DFT results

According to r2SCAN+rVV10, Rh(001) on Ti-ended PbTiO3(100) (tetragonal perovskite structure) (remark: this method failed a lab check: a work of adhesion's change between two substrates) has a work of separation W_sep of 1.86 J/m², a work of adhesion (capped at twice the metal surface energy) of 1.86 J/m² and a contact angle (CA) of 113 deg.

According to r2SCAN+rVV10, TaO2(100)/RuO2(100) has a work of separation W_sep of 3.58 J/m², a minimum atom–atom distance between film and substrate of 1.81 Å and a contact potential difference Φ(TaO2) − Φ(RuO2) of -0.87 eV.